First-principles data

According to r2SCAN + SOC + Boltzmann transport with a constant mean free path, YCu2Ge2 (space group I4/mmm) (cell and coordinates from the r²SCAN meta-GGA) (remark: the same calculation in r2SCAN missed its lab check) has an effective carrier density derived from the magnitude of the averaged Hall coefficient at 295 K of 1.80 ×10²² cm⁻³ and a 295 K Hall mobility per nm of MFP of 1.93 cm²/Vs. At the PBEsol + Boltzmann transport with a constant mean free path level, HfOsSi (space group P-62m) (cell and coordinates from the r²SCAN meta-GGA) (remark: the same calculation in r2SCAN missed its lab check; so anisotropic that a polycrystal's value can lie far from the mean) shows an effective carrier density derived from the magnitude of the averaged Hall coefficient at 295 K of 1.17 ×10²² cm⁻³. According to PBEsol + Boltzmann transport with a constant mean free path, TaNiB2 (space group Pnma) (r2SCAN structure, axes b < a < c) (remark: the same calculation in r2SCAN missed its lab check; so anisotropic that a polycrystal's value can lie far from the mean) has an effective carrier density derived from the magnitude of the averaged Hall coefficient at 295 K of 3.43 ×10²² cm⁻³ and a 295 K Hall mobility per nm of MFP of 0.808 cm²/Vs. At the r2SCAN + SOC + Boltzmann transport with a constant mean free path level, Au2InGa2 (space group P63/mmc) (r2SCAN structure) (remark: the same calculation in r2SCAN missed its lab check) shows an effective carrier density derived from the magnitude of the averaged Hall coefficient at 295 K of 15.0 ×10²² cm⁻³ and a 295 K Hall mobility per nm of MFP of 0.324 cm²/Vs. According to LAK + Boltzmann transport with a constant mean free path, hexagonal zirconium monophosphide (space group P63/mmc) (cell and coordinates from the r²SCAN meta-GGA) (remark: the same calculation in r2SCAN missed its lab check) has an effective carrier density derived from the magnitude of the averaged Hall coefficient at 295 K of 0.622 ×10²² cm⁻³ and a 295 K Hall mobility per nm of MFP of 4.06 cm²/Vs. According to r2SCAN + Boltzmann transport with a constant mean free path, ZrPtGa (space group P-62m) (cell and coordinates from the r²SCAN meta-GGA) (remark: this method missed its lab check; so anisotropic that a polycrystal's value can lie far from the mean; numerically unsure, as it hardly conducts in one direction) has an effective carrier density derived from the magnitude of the averaged Hall coefficient at 295 K of 0.979 ×10²² cm⁻³. According to r2SCAN + SOC + Boltzmann transport with a constant mean free path, Pd3Bi (space group Pmma) (r2SCAN-relaxed structure, c < b < a) (remark: the same calculation in r2SCAN missed its lab check) has an effective carrier density derived from the magnitude of the averaged Hall coefficient at 295 K of 3.35 ×10²² cm⁻³ and a 295 K Hall mobility per nm of MFP of 0.915 cm²/Vs. At the LAK + Boltzmann transport with a constant mean free path level, ScPdSi (space group Pnma) (r2SCAN-optimized geometry with lattice parameters b < a < c) (remark: the same calculation in r2SCAN missed its lab check; so anisotropic that a polycrystal's value can lie far from the mean) shows an effective carrier density derived from the magnitude of the averaged Hall coefficient at 295 K of 2.78 ×10²² cm⁻³ and a 295 K Hall mobility per nm of MFP of 1.26 cm²/Vs. According to PBEsol + Boltzmann transport with a constant mean free path, LuPtGa (space group Pnma) (r2SCAN structure, axes b < a < c) (remark: the same calculation in r2SCAN missed its lab check; so anisotropic that a polycrystal's value can lie far from the mean) has an effective carrier density derived from the magnitude of the averaged Hall coefficient at 295 K of 16.1 ×10²² cm⁻³ and a 295 K Hall mobility per nm of MFP of 0.275 cm²/Vs. At the HSE06 + Boltzmann transport with a constant mean free path level, La4CoCd (space group F-43m) (cell and coordinates from the r²SCAN meta-GGA) (remark: the same calculation in r2SCAN missed its lab check) shows an effective carrier density derived from the magnitude of the averaged Hall coefficient at 295 K of 0.552 ×10²² cm⁻³ and a 295 K Hall mobility per nm of MFP of 2.57 cm²/Vs. At the HSE06 + Boltzmann transport with a constant mean free path level, Sc3PbC (space group Pm-3m) (cell and coordinates from the r²SCAN meta-GGA) (remark: the same calculation in r2SCAN missed its lab check) shows an effective carrier density derived from the magnitude of the averaged Hall coefficient at 295 K of 1.50 ×10²² cm⁻³ and a 295 K Hall mobility per nm of MFP of 2.08 cm²/Vs. At the r2SCAN + Boltzmann transport with a constant mean free path level, Mg2Ir5AlB2 (space group P4/mbm) (cell and coordinates from the r²SCAN meta-GGA) (remark: this method missed its lab check; so anisotropic that a polycrystal's value can lie far from the mean) shows an effective carrier density derived from the magnitude of the averaged Hall coefficient at 295 K of 3.58 ×10²² cm⁻³ and a 295 K Hall mobility per nm of MFP of 1.15 cm²/Vs. According to r2SCAN + SOC + Boltzmann transport with a constant mean free path, L21 Ni2NbAl (cell and coordinates from the r²SCAN meta-GGA) (remark: the same calculation in r2SCAN missed its lab check; the lattice has imaginary phonons at 295 K in one or more functionals) has an effective carrier density derived from the magnitude of the averaged Hall coefficient at 295 K of 2.07 ×10²² cm⁻³ and a 295 K Hall mobility per nm of MFP of 2.39 cm²/Vs. According to PBEsol + Boltzmann transport with a constant mean free path, Y3Zn11 (space group Immm) (r2SCAN-relaxed structure, a < b < c) (remark: the same calculation in r2SCAN missed its lab check) has an effective carrier density derived from the magnitude of the averaged Hall coefficient at 295 K of 3.23 ×10²² cm⁻³ and a 295 K Hall mobility per nm of MFP of 1.23 cm²/Vs. According to HSE06 + Boltzmann transport with a constant mean free path, cubic rhenium(VI) oxide (cell and coordinates from the r²SCAN meta-GGA) (remark: the same calculation in r2SCAN missed its lab check) has an effective carrier density derived from the magnitude of the averaged Hall coefficient at 295 K of 2.53 ×10²² cm⁻³ and a 295 K Hall mobility per nm of MFP of 1.91 cm²/Vs. At the PBEsol + Boltzmann transport with a constant mean free path level, C14 Laves phase BaMg2 (cell and coordinates from the r²SCAN meta-GGA) (remark: the same calculation in r2SCAN missed its lab check; so anisotropic that a polycrystal's value can lie far from the mean) shows an effective carrier density derived from the magnitude of the averaged Hall coefficient at 295 K of 0.955 ×10²² cm⁻³ and a 295 K Hall mobility per nm of MFP of 2.84 cm²/Vs. At the LAK + Boltzmann transport with a constant mean free path level, BaSn5 (space group P6/mmm) (cell and coordinates from the r²SCAN meta-GGA) (remark: the same calculation in r2SCAN missed its lab check; so anisotropic that a polycrystal's value can lie far from the mean) shows an effective carrier density derived from the magnitude of the averaged Hall coefficient at 295 K of 9.24 ×10²² cm⁻³ and a 295 K Hall mobility per nm of MFP of 0.522 cm²/Vs. According to LAK + Boltzmann transport with a constant mean free path, MgAg2In (space group Fm-3m) (r2SCAN structure) (remark: the same calculation in r2SCAN missed its lab check; the lattice has imaginary phonons at 295 K in one or more functionals) has an effective carrier density derived from the magnitude of the averaged Hall coefficient at 295 K of 2.55 ×10²² cm⁻³ and a 295 K Hall mobility per nm of MFP of 2.00 cm²/Vs. According to r2SCAN + Boltzmann transport with a constant mean free path, SrTl (space group Pm-3m) (r2SCAN structure) (remark: this method missed its lab check; the bands' parts of the mean Hall coefficient nearly cancel, so unequal scattering could change even its sign) has an effective carrier density derived from the magnitude of the averaged Hall coefficient at 295 K of 10.6 ×10²² cm⁻³ and a 295 K Hall mobility per nm of MFP of 0.429 cm²/Vs. At the PBEsol + Boltzmann transport with a constant mean free path level, Cu5Sn2S7 (space group C2) (crystal structure from r²SCAN, cell edges b, c, a in order of increasing length) (remark: the same calculation in r2SCAN missed its lab check) shows an effective carrier density derived from the magnitude of the averaged Hall coefficient at 295 K of 0.563 ×10²² cm⁻³ and a 295 K Hall mobility per nm of MFP of 3.08 cm²/Vs. At the r2SCAN + Boltzmann transport with a constant mean free path level, LiRhIn2 (space group Fm-3m) (cell and coordinates from the r²SCAN meta-GGA) (remark: this method missed its lab check) shows an effective carrier density derived from the magnitude of the averaged Hall coefficient at 295 K of 8.01 ×10²² cm⁻³ and a 295 K Hall mobility per nm of MFP of 0.822 cm²/Vs. According to LAK + Boltzmann transport with a constant mean free path, fluorite-type PtGa2 (cell and coordinates from the r²SCAN meta-GGA) (remark: the same calculation in r2SCAN missed its lab check) has an effective carrier density derived from the magnitude of the averaged Hall coefficient at 295 K of 11.6 ×10²² cm⁻³ and a 295 K Hall mobility per nm of MFP of 0.658 cm²/Vs. According to r2SCAN + Boltzmann transport with a constant mean free path, Mg2Ru5B4 (space group Pbam) (r2SCAN-relaxed structure, c < a < b) (remark: this method missed its lab check; so anisotropic that a polycrystal's value can lie far from the mean) has an effective carrier density derived from the magnitude of the averaged Hall coefficient at 295 K of 2.61 ×10²² cm⁻³ and a 295 K Hall mobility per nm of MFP of 1.38 cm²/Vs. At the r2SCAN + SOC + Boltzmann transport with a constant mean free path level, LiSr2Ge3 (space group Pnnm) (r2SCAN-relaxed structure, c < a < b) (remark: the same calculation in r2SCAN missed its lab check; so anisotropic that a polycrystal's value can lie far from the mean; numerically unsure, as it hardly conducts in one direction) shows an effective carrier density derived from the magnitude of the averaged Hall coefficient at 295 K of 0.398 ×10²² cm⁻³. According to LAK + Boltzmann transport with a constant mean free path, Mo3CoB3 (space group Cmcm) (r2SCAN-relaxed structure, a < b < c) (remark: the same calculation in r2SCAN missed its lab check) has an effective carrier density derived from the magnitude of the averaged Hall coefficient at 295 K of 8.31 ×10²² cm⁻³ and a 295 K Hall mobility per nm of MFP of 0.483 cm²/Vs. At the r2SCAN + SOC + Boltzmann transport with a constant mean free path level, Li2BaMg2Si2 (space group R-3m) (cell and coordinates from the r²SCAN meta-GGA) (remark: the same calculation in r2SCAN missed its lab check; its Fermi surface is small, so slight doping could change this greatly; it has a gap, or nearly one, in some functional, so may be no metal) shows an effective carrier density derived from the magnitude of the averaged Hall coefficient at 295 K of 0.0899 ×10²² cm⁻³ and a 295 K Hall mobility per nm of MFP of 2.40 cm²/Vs. At the r2SCAN + Boltzmann transport with a constant mean free path level, Zr5Sn3N (space group P63/mcm) (cell and coordinates from the r²SCAN meta-GGA) (remark: this method missed its lab check) shows an effective carrier density derived from the magnitude of the averaged Hall coefficient at 295 K of 0.933 ×10²² cm⁻³ and a 295 K Hall mobility per nm of MFP of 2.61 cm²/Vs. At the r2SCAN + SOC + Boltzmann transport with a constant mean free path level, BaPtSi (space group P213) (cell and coordinates from the r²SCAN meta-GGA) (remark: the same calculation in r2SCAN missed its lab check) shows an effective carrier density derived from the magnitude of the averaged Hall coefficient at 295 K of 0.467 ×10²² cm⁻³ and a 295 K Hall mobility per nm of MFP of 2.91 cm²/Vs. According to LAK + Boltzmann transport with a constant mean free path, CaCu4In (space group F-43m) (cell and coordinates from the r²SCAN meta-GGA) (remark: the same calculation in r2SCAN missed its lab check; the mean Hall coefficient's sign depends on the scattering that is assumed) has an effective carrier density derived from the magnitude of the averaged Hall coefficient at 295 K of 27.0 ×10²² cm⁻³ and a 295 K Hall mobility per nm of MFP of 0.193 cm²/Vs. According to r2SCAN + SOC + Boltzmann transport with a constant mean free path, LuPd2Ge (space group Pnma) (r2SCAN structure, axes c < b < a) (remark: the same calculation in r2SCAN missed its lab check) has an effective carrier density derived from the magnitude of the averaged Hall coefficient at 295 K of 1.18 ×10²² cm⁻³ and a 295 K Hall mobility per nm of MFP of 1.62 cm²/Vs. At the r2SCAN + SOC + Boltzmann transport with a constant mean free path level, In2Bi (space group P63/mmc) (cell and coordinates from the r²SCAN meta-GGA) (remark: the same calculation in r2SCAN missed its lab check; without dispersion, so weakly bound layers or chains may lie too far apart) shows an effective carrier density derived from the magnitude of the averaged Hall coefficient at 295 K of 1.65 ×10²² cm⁻³ and a 295 K Hall mobility per nm of MFP of 2.43 cm²/Vs. At the r2SCAN + SOC + Boltzmann transport with a constant mean free path level, Pd5ZnP (space group P4/mmm) (cell and coordinates from the r²SCAN meta-GGA) (remark: the same calculation in r2SCAN missed its lab check) shows an effective carrier density derived from the magnitude of the averaged Hall coefficient at 295 K of 2.70 ×10²² cm⁻³ and a 295 K Hall mobility per nm of MFP of 1.50 cm²/Vs.